DFT results

reaction Rh(hfac)(CO)2* + O* → Rh(CF3C(O)CC(CF3)O)(CO)2* + OH* on Rh(211) precovered with 5.6 O per nm², 1.78 nm² cell, hfac: hexafluoroacetylacetonate by harmonic transition-state theory on rev-vdW-DF2 (remark: this method missed its lab check on clean surfaces' barriers; the layer rearranges into a higher form than its reference, and a lower one may exist; may be too fast, as any rise to the separated fragments isn't counted) → lg(k_f/s⁻¹) at 200 °C, site-normalised, unit coverages -6.6, lg(k_f/s⁻¹) at 300 °C, site-normalised, unit coverages -3.1, lg(k_f/s⁻¹) at 400 °C, site-normalised, unit coverages -0.7
isolated Cu adatom at the A-type step (square microfacet) of Au(111) by RPBE → energy at the lower step edge relative to the terrace -0.586 eV
gaseous SiH2IOOH by ωB97X-D3(BJ) → electric dipole magnitude 0.47 D
Ga₂O₃ in the amorphous state, O atom (bonded to 3 Ga at 1.87 to 1.88 Å), pristine, quenched model 8 by r²SCAN (remark: such values missed their lab check; a learned potential made the glass) → C_Q (e²qQ/h) of ¹⁷O 5.37 MHz, asymmetry η_Q of the quadrupole coupling tensor 0.45
O interstitial near the Si(110) interface with SiO₂, 1.7 Å into Si from interface 1, 2 Si bonds at q = 0, 2 Si bonds at q = -2 by TASK (remark: one site in one model; shallow levels aren't counted; the defect moves or rebonds away from this site) → stable charge q for E_V ≤ E_F ≤ E_C of Si 0.00 e
alpha-Al2O3 [R-3c], N on O's site next to interstitial Cu, charge +2, spin 1, about C1 symmetry, nucleus: N with 4 Al at 1.90 to 2.03 Å and 1 Cu at 1.94 Å, part of the defect, 1.94 Å from the atom with the most spin by HSE06 → isotropic ¹⁴N hfcc 5.89 MHz, ¹⁴N dipolar HFCC A_dip (A∥ = A_iso + 2A_dip) 11.6 MHz, ¹⁴N NQCC 4.12 MHz, asymmetry of the EFG tensor 0.25, spin-up minus spin-down electron count in the atom's Voronoi cell 0.435 electrons, atomic s spin population ρ_s (PAW sphere) 0.010 electrons
(In, Mo) co-doped rutile TiO₂ with 2 In and 1 Mo on Ti sites in 16 formula units, lowest-energy config. found, stress = 0, SG P1, ideal rutile axes, a ≤ b by r2SCAN+rVV10 (remark: not checked against measurements; the rutile cell can't hold a distortion that may lower it; undoped rutile TiO2 comes out much too soft; includes local shifts around the defects) → avg. Ti polar shift ∥ a 0.024 Å, mean polar displacement Δ_Ti along b 0.036 Å, average polar shift of Ti in the c direction 0.039 Å, polarization P from ionic displacements and formal charges 11.5 μC/cm2
monoclinic HfO₂(-111) hydroxylated to 2.3 bridged and 2.3 terminal OH groups/nm², surface Hf atom (bonded to 6 O, and to N of the adsorbate; 1.8 Å below the adsorbate-free surface's top heavy atom; one of 2 alike) beside the adsorbed product of the step O-H* + Sn(NMe2)4 → O-Sn(NMe2)3* + HNMe2, surface coverage 0.76 nm⁻² by PBEsol ΔSCF on r2SCAN+rVV10 geometries (remark: its lab check passed, but had no case like this; the product may have lower forms; less sure, as electrons probably drifted into a level that the hole pulls down; less sure for a transition metal in a compound) → ΔE_B(Hf 4f7/2) relative to the substrate line 0.04 eV
amorphous InGaZnO_x (In/Ga/Zn molar ratio 3/1/1), O atom (neighbours Ga at 1.91 Å (which has 4 O), Zn at 2.05 Å (4 O), In at 2.27 Å (5 O), In at 2.32 Å (5 O); 2.73 Å from the defect) at an O vacancy (charge 0; the missing O was bonded to 3 In; nearest metals In at 1.7 Å, In at 1.9 Å, In at 2.0 Å, In at 3.6 Å and Zn at 3.7 Å) by r2SCAN with half a core hole (remark: such values missed their lab check; a learned potential made the glass) → shift in the O K-edge absorption threshold with respect to the same atom without the defect -0.70 eV, shift of the intensity-weighted mean energy of the O K-edge absorption vs. the same atom with the defect absent -0.22 eV
hydroxylated wurtzite ZnO(0001), with 5.6 bridging OH per nm², C atom (in C2H5O; bonded to 3 H and C) of the adsorbed product of the step OH* + EtOH → OEt* + H2O, coverage 0.92 per nm² by r2SCAN on r2SCAN+rVV10 geometries (remark: the slab has an unscreened polarization field; the product may have lower forms) → atoms-in-molecules (AIM) charge on C in the ground state -0.01 e, atoms-in-molecules (AIM) charge on C with the core vacancy present and its charge counted -1.12 e, ΔN_Bader of the adsorbate (core-hole state minus ground state, overestimates charge transfer) 0.13
SiO₂ on strained Si₀.₇₅Ge₀.₂₅(110), lattice-matched in-plane to Si, Si dangling bond (backed by three Si, a centre of the Pb family) near the interface, 0.7 Å into the Si0.75Ge0.25 from interface 2, total charge 0, reaction: Si-H + H2O → Si-OH + H2 by HSE06 + transition-state theory with a kT/h prefactor (remark: one path at one site in one model; the bonds that change differ from those named; the reactants have a lower arrangement; not checked against measurements) → common logarithm of the forward rate coefficient in s⁻¹, with zero-point correction, at 125 °C -1.8, common logarithm of the forward rate coefficient in s⁻¹, with zero-point correction, at 400 °C 4.5
CSi [P6₃mc], In_Si at the Si core of the vacancy-type Frank partial dislocation, polytype 4H, Burgers vector b = 1/4[0001], line sense ⟨11-20⟩, fault lying in (0001), best core structure located, defects 12.3 Å apart along the core by r²SCAN (remark: this method missed its lab check in Si; the clean core has a lower form, which was corrected for) → E_b to the dislocation (E_b > 0 attractive), E_F − E_VBM = 0.57 eV 3.17 eV, E_b to the dislocation (E_b > 0 attractive), E_F − E_VBM = 1.74 eV 1.87 eV
single O adatom on bare CoSi2(111), ending in a Si-Co-Si trilayer by r2SCAN+rVV10 → d_min(adatom–Si) at the lowest-energy adsorption site 1.61 Å, adatom z coordinate at its ground-state site, with the clean surface's topmost atom at z = 0 1.09 Å, Bader charge at the lowest-energy site -1.38 e, adatom spin moment magnitude (Hirshfeld) at the preferred adsorption site 0.00 μB
silver ad-atom on a single freestanding sheet of 2H-phase MoSe₂ by dielectric-dependent range-separated hybrid r2SCAN (remark: a charge is only barely stable; such values missed their lab check) → acceptor level (-/0) above E_v 2.30 eV, acceptor level (-/0) below E_c 0.13 eV, vacuum-referenced (0/-1) charge transition level -3.68 eV
P42/nmc tetragonal Hf₀.₂₅Zr₀.₇₅O₂, Ba on 3.12% of cation sites, compensating O vacancies on 1.56% of O sites, fully relaxed, single Zr₂₄Hf₇BaO₆₃ SQS by r2SCAN+rVV10 (remark: this method missed its lab check; the tetragonal cell is distorted, and is tetragonal only on average) → orientationally averaged static dielectric constant, clamped cell 37.5, lowest principal static κ at fixed strain 26.6, intermediate principal static dielectric constant (strain-clamped) 40.2, largest principal low-frequency dielectric constant, clamped (fixed strain) 45.9
pre-reaction complex of the gas-phase protolysis Hf(NH₂)₂F₂ + NH₃ → Hf(NH₂)₃F + HF, spin singlet by PW6B95-D3(BJ)//ωB97X-D3(BJ) (remark: not checked against measurements) → enthalpy relative to the separated reactants at 298 K -73.1 kJ mol⁻¹
ordered inverse spinel O₄SnZn₂ [P4₁22], tin-site nickel by DD-RSH-CAM (remark: less sure for a partly filled d or f shell; a charge may not be stable; the carriers may be the host's own; the host's gap may be too wide; this method missed its lab check) → donor level (0/+) above E_v 1.79 eV, donor level (0/+) below E_c 2.99 eV
amorphous In-Ga oxide (In:Ga = 1:2), O atom (bonded to 2 In and 2 Ga; 2.55 Å from the defect) at an O vacancy (charge +2; the missing O was bonded to 1 In and 2 Ga; nearest metals Ga at 2.1 Å, Ga at 2.4 Å, Ga at 2.8 Å, In at 3.2 Å and Ga at 3.4 Å) by r²SCAN (remark: such values missed their lab check; a learned potential made the glass; includes a lasting rearrangement of the glass) → C_Q (e²qQ/h) of ¹⁷O -3.59 MHz, asymmetry η_Q of the quadrupole coupling tensor 0.30
a parallel bilayer of CdI2-type ZnBr2 on PtSe2 sliding from AbC AbC to AbC BcA stacking, sites lettered from the bottom, anions in capitals, strained to a common lattice by LDA (remark: not checked against measurements) → lattice constant a 3.669 Å, shift in the vacuum electrostatic potential step, Δ(V_above − V_below) -92.4 mV, magnitude of ΔP_2D/2 on switching (out-of-plane dipole per unit area) 0.409 pC/m, sliding activation energy out of AbC BcA stacking 17.22 meV per unit cell, sliding barrier per area (out of AbC BcA stacking) 1.477 meV/Å², barrier for layer sliding away from the AbC AbC registry 13.17 meV per unit cell
wurtzite GaN [P63mc], Ru on Ga's site, charge +2, spin 1/2, about Cs symmetry, nucleus: Ga with 4 N at 1.92 to 2.05 Å, 3.24 Å from the atom with the most spin, mean of 2 alike by DD-PBE0 on HSE06 geometries → C_Q(⁶⁹Ga) 32.2 MHz, spin-up minus spin-down electron count in the atom's Voronoi cell 0.011 electrons
PtCl2(CO)2 adsorbed on Si-terminated PtSi(011) (axes b < a < c) precovered with 15.8 Si per nm², 1.58 nm² cell by r2SCAN+rVV10//rev-vdW-DF2 (remark: the same calculation in rev-vdW-DF2 missed its lab check on clean surfaces; the surface itself rearranges; an adsorbed state may be short-lived; a pose with a barely broken bond is lower; it may split as it lands; the search may have missed a lower arrangement of the layer; the clean surface was searched harder than the layer) → adsorption energy relative to that on the clean surface (positive = destabilized) 0.69 eV
baddeleyite (O₂Zr), zirconium-site aluminum adjacent to zirconium-site silicon, charge -1, C1 symmetry, local vibrational mode: the highest of 3 by HSE06 at r2SCAN's lattice (remark: its lab check passed, but had no case like this) → harmonic vibrational frequency (72-site supercell, single k-point) 905 cm^-1
interstitial O near the interface of Al2O3 on Ga-terminated GaAs(001), 8.1 Å into the GaAs from interface 2, the lower cation-terminated (001) face of GaAs against Al2O3, bonded to 1 As + 1 Ga at charge 0, bonded to 4 Ga at charge -2 by HISS (remark: one site in one model; one charge is only metastable; the same calculation in HSE06 missed its lab check) → E(0/-1) − E_V, with E_V of GaAs 2.70 eV
clean Al(111) single-crystal surface, ordered monolayer of the phosphonic acid C10H6F17O3P (R-PO(OH)2 → RPO3H* + ½ H2, R = 1H,1H,2H,2H-perfluorodecyl), grafting density 2.9 molecules/nm², 1 per simulation cell by optB88-vdW on rev-vdW-DF2 geometries (remark: not checked against measurements; a thicker slab binds a little more weakly) → average reaction energy per adsorbate (uncoated surface and gas as reference, negative = favourable) -3.81 eV
amorphous In-Ga-Zn oxide (In:Ga:Zn = 1:3:2), Zn atom (bonded to 5 O; to 4 O without the defect; 2.55 Å from the defect) at interstitial H (charge -1; as a hydroxyl; nearest metals Ga at 2.5 Å, Zn at 2.5 Å, Zn at 2.6 Å, Ga at 2.7 Å and In at 2.9 Å) by r²SCAN (remark: such values missed their lab check; a learned potential made the glass; metals trap two of the electrons, and in HSE06 such forms are almost never as stable as charge +1; includes a lasting rearrangement of the glass) → ⁶⁷Zn quadrupole coupling constant (C_Q) -16.8 MHz, asymmetry η_Q of the quadrupole coupling tensor 0.41
abstraction SiCl₄(g) + GeH₃(g) → SiCl₃(g) + GeH₃Cl(g) by PW6B95-D3(BJ)//ωB97X-D3(BJ) (remark: the same calculation in ωB97M-V missed its lab check on activation energies) → H(TS) − H(separated reactants) at 298 K on the doublet (S = 1/2) surface 67.5 kJ mol⁻¹
elementary step SiBr₂I₂* + * → SiBrI₂* + Br* on Mo₅Si₃(110) with Si termination by harmonic transition-state theory on RPBE//rev-vdW-DF2 (remark: a much lower path may exist; DFT didn't follow the whole path) → log10 of the forward rate constant in s⁻¹ at 200 °C 1.8, log10 of the forward rate constant in s⁻¹ at 300 °C 3.8, log10 of the forward rate constant in s⁻¹ at 400 °C 5.2, log10 of the reverse rate constant in s⁻¹ at 300 °C, per site at unit coverages 1.7, reactive sticking coefficient at 300 °C (log10) -9.1
prereaction complex for the ligand exchange ScH₂Br(g) + AlH₃(g) → ScH₃(g) + AlH₂Br(g), spin singlet by PBE0-D3(BJ)//ωB97X-D3(BJ) (remark: not checked against measurements) → enthalpy relative to the separated reactants at 298 K -192.4 kJ mol⁻¹
β-phase Si₃N₄(0001), clean and reconstructed, one impact of a neutral 15 eV Ar atom, impinging along the normal, 0.1 Å from the highest Si atom, its line 0.10 Å from an Si 0.6 Å down from the top and 1.66 Å from an N at the top, 0 K slab, depth counted downward from the host's highest atom, negative above it by r2SCAN molecular dynamics (remark: one trajectory, not a mean) → projectile depth at 1.3 fs -3.19 Å, projectile depth at 8.9 fs -2.54 Å, projectile depth at 16.6 fs -1.89 Å, projectile depth at 24.8 fs -1.25 Å, projectile depth at 30.9 fs -0.89 Å, projectile depth at 47.2 fs -0.85 Å
*Ti(CH₃)Cl₃ + *AlCl₃ → *Ti(CH₃)Cl₂ + *AlCl₄ on Al-terminated Al₃Ti(110) by RPBE//rev-vdW-DF2 (remark: this method puts whole depositions too far uphill) → reaction energy E_rxn, non-interacting separate adsorbates 0.72 eV
GaAl7N8 [Cm], Gd on Ga's site, an ordered alloy by HSE06 → most positive stable charge 1 e, lowest thermodynamically stable charge state 0.00 e
amorphous In-Ga oxide (In:Ga = 1:1), Ga atom (neighbours O at 1.81, 1.83, 1.84 and 1.89 Å; nearest metal In at 2.97 Å; 2.3 Å from the defect) at an O vacancy (charge +2; the missing O was bonded to 1 In and 2 Ga; nearest metals Ga at 2.2 Å, Ga at 2.3 Å, In at 2.5 Å, Ga at 2.8 Å and Ga at 3.6 Å) by r2SCAN ΔSCF (remark: not checked against measurements; a learned potential made the glass; without the cell's charged background, about 0.2 eV higher per unit of positive charge) → Ga 2p XPS binding energy shift vs. the mean over Ga atoms in the defect-free film 0.76 eV